Calculated properties

Crystal, Symmetry, Case, Functional, Result
Si2GeSn, #156, "-3% biaxial strain in the (10-10) plane, other dimensions held", PBEsol, density of states within about 0.2 eV of the Fermi energy 0.156 states/eV per atom; mean magnitude of the group velocity on the Fermi surface 4.437 10⁵ m/s; ΔE vs. the undeformed cell 23.91 meV atom⁻¹; mean in-plane normal stress in the tension-positive convention -5.668 GPa
SrMg4Sc, #216, +1.6% uniaxial strain along [110], r²SCAN+D3(BJ), density of states within about 0.2 eV of the Fermi energy 0.733 states/eV per atom; ΔE vs. the undeformed cell 1.275 meV atom⁻¹; applied uniaxial stress (σ > 0 for tension) 0.941 GPa
TaPt, #51, +2% uniaxial strain along [001], OFR2, density of states within about 0.2 eV of the Fermi energy 0.835 states/eV per atom; mean magnitude of the group velocity on the Fermi surface 3.844 10⁵ m/s; ΔE vs. the undeformed cell 6.402 meV atom⁻¹; applied uniaxial stress (σ > 0 for tension) 6.402 GPa
ScNi4Au, #216, +1.2% uniaxial strain along [111], r2SCAN, density of states within about 0.2 eV of the Fermi energy 0.945 states/eV per atom; ΔE vs. the undeformed cell 1.335 meV atom⁻¹; applied uniaxial stress (σ > 0 for tension) 2.765 GPa
vanadium tetraphosphide, #15, -2.4% biaxial strain in the (100) plane, HISS, density of states within about 0.2 eV of the Fermi energy 0.259 states/eV per atom
Ba2SrY, Pmmm, -, PBEsol, density of states within about 0.2 eV of the Fermi energy 1.128 states/eV per atom; mean magnitude of the group velocity on the Fermi surface 2.626 10⁵ m/s; G_VRH 10.23 GPa; VRH Young's modulus 25.14 GPa; intraband plasma frequency ωp (isotropic average) 2.470 eV; ⟨ρλ⟩ (orientational average) 29.31 10⁻¹⁶ Ω m²
Ba2IrCu, #160, -, PBEsol, density of states within about 0.2 eV of the Fermi energy 0.469 states/eV per atom; G_VRH 9.38 GPa; VRH Young's modulus 24.88 GPa; second-order elastic constant C11 74.32 GPa; second-order elastic constant C12 32.43 GPa; second-order elastic constant C13 6.36 GPa
LaOsGe3, #107, -, HSE06, density of states within about 0.2 eV of the Fermi energy 0.296 states/eV per atom